Computed values

1. SrPtZn in Pnma, Ga substituting for Pt, 1 in 8: PET-MAD-S 1.6 (machine-learned potential) energy of substitution 1.43 eV
2. Ag₃Cu₄ in P1: DFT (PBEsol) density of states within about 0.4 eV of the Fermi energy 0.291 states/eV per atom
3. MgCoGe(100) in P4/nmm, film thickness 13.4 Å: HISS computed Eg 0.00 eV
4. CoFe, film, in (110) orientation,, approximately 8 Å thick, with Mn on the outermost Fe sites: DFT (PBEsol) avg. NN distance rNN 2.377 angstrom, thickness t measured between outermost atomic centres 6.077 angstrom, nearest-neighbor distance between a substituted site and the rest of the film 2.429 angstrom
5. LiFeCl₄ in I4̄: SCAN+rVV10 magnetic moment per atom 0.83 Bohr magnetons per atom
6. SnS in P4/m, Se substitutional on S (site 1 of 2), on 1 of 16 sublattice sites: r2SCAN+rVV10 (remark: doubtful: it includes the strain energy of another functional's geometry) energy of substitution 0.17 eV
7. FeNiB in Pmma, neutral B vacancy (next to 3 Fe and 6 Ni), 36-atom cell, from the pure elements: HSE06 hybrid DFT (remark: doubtful: it includes the strain energy of another functional's geometry) formation energy 0.71 eV
8. CdI2-type SnSe₂, Na substitutional on Sn, on 1 of 9 sublattice sites: rev-vdW-DF2 (remark: doubtful: it includes the strain energy of another functional's geometry) energy of substitution 1.00 eV
9. NbVRu₂(110) in P4/mmm, film thickness 6.2 Å: DFT (PBEsol) density of states within about 0.2 eV of the Fermi energy 0.991 states/eV per atom
10. Ru₃RhPt₂(112̄0) in P3m1, film thickness 5.4 Å: HSE06 hybrid DFT computed Eg 0.00 eV
11. 2H-NbS₂, Se substitutional on S, on 1 of 16 sublattice sites: GFN1-xTB (tight binding) (remark: doubtful: it relaxed to a cell whose proportions differ from the given one's by over 8%) density of states within about 0.4 eV of the Fermi energy 1.009 states/eV per atom
12. Cu4Sn2Te5S in P1: DFT (PBEsol) enthalpy of formation -0.14 eV per atom
13. LaAlGe in P6₃/mmc, In substitutional on Al, on 1 of 12 sublattice sites: HSE06 hybrid DFT density of states within about 0.4 eV of the Fermi energy 0.296 states/eV per atom
14. ordered Mg₀.₅Zn₀.₅S(110) in Pmn2₁, film thickness 10.1 Å: WC IP 6.15 eV
15. AuAg5Te8 in I-4, neutral C interstitial, 28-atom cell, from the pure elements: DFT (PBEsol) formation energy 3.60 eV
16. Hf₅MnFe₄(110) in P4/mmm, film thickness 8.8 Å: r2SCAN meta-GGA (remark: doubtful) γ_surf 2.05 J/m2
17. Ba2ZnSn in P21/m: PET-OMat-S (machine-learned potential) polycrystalline shear modulus in the Voigt-Reuss-Hill approximation 9.67 GPa, Young's modulus (Voigt–Reuss–Hill average) 24.87 GPa, Hill-averaged Poisson ratio 0.286, longitudinal sound speed in the polycrystalline material 2.564 km s⁻¹, polycrystalline transverse sound velocity 1.403 km s⁻¹, Debye temperature derived from elastic moduli 137.6 K
18. Ti2GaN in P63/mmc, (10-10) surface, 7.7 Å film: DFT (PBEsol) density of states within about 0.2 eV of the Fermi energy 0.749 states/eV per atom
19. MgAu₅Ag₂ in C2/m, Cd substitutional on Mg, on 1 of 4 sublattice sites: r2SCAN meta-GGA energy of substitution 1.02 eV
20. Mg₂HfO₄(100) in C2/m, film thickness 15.8 Å: HSE06 hybrid DFT computed lowest direct bandgap 5.636 eV
21. Nb₈Pd in Fmmm: r2SCAN+SOC computed Eg 0.00 eV
22. ordered In₀.₂₅Al₀.₇₅As in Pmm2, Ga substitutional on In, on 1 of 4 sublattice sites: r2SCAN meta-GGA cell length a 4.068 angstrom, lattice parameter b 8.138 angstrom, lattice parameter c 5.753 angstrom, average bond length at the dopant site (4 nearest neighbors) 2.468 angstrom, relative change in volume per atom -1.337 %
23. La3CoAl3Sn2 in P31m, neutral Sn vacancy, 27-atom cell: r2SCAN meta-GGA mean radial displacement of the defect's first coordination shell (positive outward) -0.034 angstrom, maximum host-atom displacement 0.122 angstrom
24. Ta4Pt5Zn in P4/mmm, (101) surface, 11.1 Å film: HSE06 hybrid DFT (remark: doubtful: it includes the strain energy of another functional's geometry) γ_surf 2.69 J/m2